Calculated properties

C (carbon) (Fd-3m), Ir<sub>C</sub>, charge 0, spin 1/2, about C3v symmetry, nucleus: C with 4 C at 1.54 to 1.56 Å, 3.08 Å from the atom with the most spin, mean of 3 alike; PBEsol on HSE06 geometries; isotropic ¹³C hyperfine coupling constant 8.76 MHz; b(¹³C) (where A∥ = a + 2b) 0.56 MHz; atomic spin population (Voronoi partitioning) 0.005 electrons
4H-silicon carbide, silicon vacancy next to silicon-site vanadium, 4H polytype, charge -1, spin 1, on the hexagonal site of Si and the quasi-cubic site of Si, about Cs symmetry, nucleus: C with 1 V at 1.77 Å and 2 Si at 1.84 Å, 3.41 Å from the atom with the most spin; r2SCAN on HSE06 geometries (remark: in a test radical the isotropic part was over 25% off the all-electron value); isotropic ¹³C hyperfine coupling constant 4.38 MHz; b(¹³C) (where A∥ = a + 2b) 2.28 MHz